1. VBiC₂ (space group P6₃mc, hexagonal), biaxially strained by -2.4% in the (0001) plane: PBE+D3(BJ) energy relative to the unstrained cell 18.12 meV/atom, mean in-plane stress, positive in tension -7.454 GPa
2. YCo2Pb2 (space group I4/mmm): PBEsol density of states within about 0.2 eV of the Fermi level 0.837 states/eV per atom, spin polarisation near the Fermi level 9.94 %, largest spin moment on one atom 0.674 μB
3. antimony tritelluride, 2D sheet, +1.6% uniaxial strain along the shortest lattice vector, other dimensions fixed: LDA energy relative to the unstrained cell 1.664 meV/atom, uniaxial stress, positive in tension 1.064 N/m
4. alpha-elemental tin: PBEsol density of states within about 0.2 eV of the Fermi level 0.098 states/eV per atom
5. BiSbI6, sheet: LDA electron effective mass 0.47 electron masses
6. Lu2ScAlO6 (space group R-3), R-3 order with 36% unlike pairs: MACE-MPA-0 (machine-learned potential) energy relative to the R-3 order with 73% unlike pairs 42.61 meV/atom
7. VZrS2Se2 (space group P-3m1), -1.5% biaxial strain in the (0001) plane: PBE density of states within about 0.2 eV of the Fermi level 0.411 states/eV per atom, spin polarisation near the Fermi level 57.28 %, largest spin moment on one atom 1.260 μB
8. SnCrF₆ (space group R-3, rhombohedral), in the CuSnF₆ lattice: PBEsol mean distance to the nearest neighbour 1.947 Å, mean distance from the Cr site to its 6 nearest neighbours 1.925 Å
9. GeSi5C6 (space group P3m1), -3% biaxial strain in the (0001) plane: HSE06@PBE calculated smallest direct gap 4.108 eV
10. InAgAuPd (space group F-43m, cubic), biaxially strained by +0.75% in the (111) plane: LDA density of states within about 0.2 eV of the Fermi level 0.317 states/eV per atom, mean Fermi velocity 11.65 10⁵ m/s, energy relative to the unstrained cell 1.652 meV/atom, mean in-plane stress, positive in tension 2.086 GPa
11. ZnSc₂O₄ spinel: PBE volume 12.2 Å³ per atom
12. ZrSiC2 (space group P63mc), -3% biaxial strain in the (10-10) plane, other dimensions held: PBEsol (remark: doubtful: the k-points may have missed a band edge, or a crossing of bands) hole mass (harmonic mean over directions) 0.227 m_e
13. Ti₃Sr₂BaO₉ (space group P4/mmm, tetragonal), biaxially strained by +0.8% in the (001) plane: rigid-ion Morse (force field) energy relative to the unstrained cell 1.167 meV/atom, mean in-plane stress, positive in tension 1.870 GPa
14. Mn₅S₄Se (space group R3m, rhombohedral), in the Cd₅S₄Se lattice: PBE (remark: doubtful) electron effective mass 3.10 electron masses
15. ScY₃O₆ (space group P3m1, trigonal): HSE06 calculated band gap 5.37 eV
16. SnO2 (space group Fd-3m): rigid-ion Morse (force field) bulk modulus 76 GPa; vs experimental value: SnO2 (P42/mnm): bulk modulus = 212.3 GPa (adiabatic)